B4 zinc oxide, vacancy–N defect pair (V_Zn–N_O), charge -2, spin 1/2, about Cs symmetry, nucleus: Zn with 1 N at 1.90 Å and 3 O at 1.98 to 2.03 Å, 1.9 Å from the atom with the most spin, mean of 2 alike / HSE06 (remark: the isotropic part lacks core polarization) / ⁶⁷Zn isotropic hyperfine interaction A_iso -30.2 MHz / axial component (A∥ − A_iso)/2 of the ⁶⁷Zn hyperfine tensor -2.30 MHz